First-principles data

Calculations on substitutional Hf on the Mg site (Hf_Mg) in C15 MgZn2 (space group Fd-3m) (on 1 of 8 sublattice sites) with PBEsol yield a substitution energy of -0.3 eV. With PBE, we obtain for Al2 As1 N1 (space group P-4m2) a volume of 16 Å³ per atom. With PBEsol, we obtain for 1T-TiS2 (remark: doubtful) a density of states within about 0.4 eV of the Fermi level of 0.213 states/eV per atom. Calculations on CaMgGe2Si2 (space group R3m) with PBEsol yield an elastic constant C33 of 91.52 GPa and an elastic constant C44 of 35.47 GPa. Calculations on the (001) facet of rock-salt CaTe (space group Fm-3m) (d_slab = 9.4 Å) with PBEsol+D3(BJ) yield an ionization energy of 4.6 eV. Calculations on a free-standing 2D crystal of 3R-MoSe2 (space group R3m) (4 monolayers) with PBE+D3(BJ) yield a cleavage energy of 0.6 J/m². With PBE+rVV10L, we obtain for Ga3 O12 Sc5 (space group R3) (remark: doubtful: it includes the strain energy of another functional's geometry) an energy of mixing from Sc2O3 and Ga2O3 in the R-3c structure of 27.68 meV/atom. With r²SCAN, we obtain for Al1 As4 Ga3 In1 P1 (space group Cm) a calculated band gap of 1.0 eV. With PBEsol, we obtain for H1 Li4 P1 (space group I41/a) a volume of 14 Å³ per atom. Calculations on a neutral vacancy on the Al sublattice (V_Al) (next to 8 Al and 4 Ti) in Al9 Nb3 Ti4 (space group P4/mmm) (32-atom simulation cell, with respect to the elemental phases) with MS2 (remark: doubtful: it includes the strain energy of another functional's geometry) yield a formation energy of 1.4 eV. Calculations on the (0001) facet of akimotoite (MgSiO3) (space group R-3) (d_slab = 9.1 Å) with PBEsol (remark: doubtful: it includes the strain energy of another functional's geometry) yield a surface energy of 1.1 J/m². When the (110) surface of GaSb (F-43m) is measured, the work function is 4.55 eV (single crystal, (110) face, p-type). Calculations on the (110) facet of zinc-blende GaSb (space group F-43m) (d_slab = 6.5 Å) with PBEsol yield a work function of 4.6 eV. With PBE, we obtain for the (11-20) surface of Pb3CdS4 (space group R-3m) (10.2 Å film) an ionization energy of 4.7 eV. With PBE0, we obtain for substitutional S on the Se site (S_Se) in Hg3 Se1 Te2 (space group I-4m2) (on 1 of 5 sublattice sites) a calculated widest gap near the Fermi level of 0.986 eV and a calculated gap between filled and empty levels of 0.986 eV. Calculations on L10 TiAl with r²SCAN+rVV10 yield a density of states within about 0.4 eV of the Fermi level of 0.802 states/eV per atom. In the lab, undoped MgSe (zinc blende, F-43m) shows a band gap of 4.05 eV (300 K). With HSE06@PBE, we obtain for a neutral vacancy on the Se sublattice (V_Se) in B1 MgSe (32 atoms per supercell) a calculated widest gap near the Fermi level of 1.159 eV and a calculated gap between filled and empty levels of 1.159 eV. With PBEsol+D3, we obtain for the (110) facet of tetragonal SrSi2 (d_slab = 4.7 Å) a work function of 3.0 eV. With PBEsol, we obtain for the (100) facet of Cs1 Cu1 O1 (space group Cmcm) (d_slab = 11.8 Å) a surface energy of 0.2 J/m². With PBE, we obtain for bcc W a density of states within about 0.2 eV of the Fermi level of 0.447 states/eV per atom and a mean Fermi velocity of 7.882 10⁵ m/s. Calculations on Ge1 Hf1 N2 O1 (space group Cc) with PBE (remark: doubtful) yield a hole mass (harmonic mean over directions) of 2.811 m_e. Calculations on C1 Nb1 Ta1 (space group P3m1) with PBE yield a density of states within about 0.2 eV of the Fermi level of 0.289 states/eV per atom. Calculations on Cs1 F4 H2 K1 (space group I422) with SevenNet-0 (machine-learned potential) yield a highest zone-centre vibration of the computed cell of 1479 cm⁻¹. With LDA, we obtain for a free-standing 2D crystal of Fe1 Mn1 P2 Te6 (space group R3) (1 layer thick) (remark: doubtful: it includes the strain energy of another functional's geometry) a formation energy of 0.1 eV per atom. With r²SCAN, we obtain for Ga1 O6 Sr2 V1 (space group Fm-3m) a calculated widest gap near the Fermi level of 1.663 eV and a calculated gap between filled and empty levels of 1.663 eV. Calculations on a sheet of SnGeF4 (space group P21) (2 layers) with rVV10 yield an electron affinity of 2.6 eV. With PBEsol, we obtain for ordered Ta0.5Nb0.5Al3 (space group C2/m) a volume of 16 Å³ per atom. With PBE, we obtain for a neutral vacancy on the O sublattice (V_O) (site 6 of 6) in Nb1 O5 Ta1 (space group P2/m) (28 atoms per supercell) (remark: doubtful: the moment doesn't fit the electron count, so bands are partly filled on this k-mesh) a net spin moment of the cell of 0.667 μB and a largest spin moment on one atom of 0.304 μB. With SCAN, we obtain for the (010) facet of Cd1 O6 V2 (space group C2/m) (d_slab = 7.2 Å) an electron affinity of 4.7 eV. Calculations on a neutral vacancy on the Ag sublattice (V_Ag) in Ag1 Au1 (space group R-3m) (32 atoms per supercell) with PBE yield a mean outward shift of the defect site's first shell of neighbours of -0.038 Å and a largest shift of a host atom of 0.044 Å. Calculations on the (10-10) facet of C2 N1 Zr3 (space group P6322) (d_slab = 14.6 Å) with r²SCAN+SOC yield a work function of 3.4 eV. With LDA, we obtain for the (010) facet of Al3 Ir1 (space group C2/m) (d_slab = 7.3 Å) (remark: doubtful: it includes the strain energy of another functional's geometry) a surface energy of 1.9 J/m². Experimentally, Ta2O5 (phase not stated) has an electron affinity of 3.2 eV. With PBEsol, we obtain for the (010) surface of Ta2O5 (space group Cmmm) (19.3 Å film) an electron affinity of 4.7 eV.